Computed values

- AlInO₃ (Pna2₁, No. 33): DFT-HSE06 net magnetic moment μ 0.00 μB/atom
- Au₄La₂K (I4/mmm, No. 139): DFT-r2SCAN density 9.57 g/cm3, cohesive energy per atom 3.91 eV/atom, density of states at the Fermi level 0.47 per eV per atom
- CsAgZrTe2S (Cmcm): r2SCAN+rVV10 net magnetic moment μ 0.00 μB/atom
- Hg₂₂Mg₈AgGdTe₃₂ (Cm, No. 8): r2SCAN+rVV10 shear modulus of elasticity 13 GPa, E-modulus 35 GPa
- TaMgYSrO₆ (P2₁, No. 4), (100) surface: DFT-r2SCAN ionization potential (IP) 5.73 eV
- V₂Ti₄TlO₄N₄ (P2₁, No. 4): DFT-r2SCAN net magnetic moment μ 0.00 μB/atom
- Pt2CuSi (Pnma): DFT-r2SCAN volume 14.2 Å³ per atom
- MoSc₂₂LuSe₂₄S₂₄ (P1, No. 1): DFT-HSE06 calculated electronic band gap 1.80 eV
- Cu₃O₄ (P2₁/c, No. 14), (21-1) surface: r2SCAN+U+rVV10 surface energy 0.97 J m⁻²
- ThCr2Si2-type Co₂ScSi₂: DFT-r2SCAN √⟨v_F²⟩ 4.60 10⁵ m/s, ωp,a 3.54 eV, unscreened plasma frequency along b 3.54 eV, c-axis plasma frequency 5.12 eV
- Mg2SnGeN4 (Pc): DFT-HSE06 calculated electronic band gap 3.10 eV
- Ir₃Cs₂Sb₃ (P6₃/mcm, No. 193): DFT-HSE06 calculated electronic band gap 1.20 eV